First-principles data

Within r²SCAN, Ga8As3PSb4 in R-3m is found to have an energy of formation of 0.01 eV/atom.
TiTa2Nb2 in C2/m was studied in GGA-PBEsol, where its density of states within about 0.2 eV of the Fermi level equals 1.520 states/eV per atom, its shear modulus (Hill average) equals 43.96 GPa, its Young's modulus (Hill average) equals 121.7 GPa, its Poisson's ratio (Hill average) equals 0.385, its longitudinal speed of sound in a polycrystal equals 4.538 km/s and its transverse speed of sound in a polycrystal equals 1.964 km/s.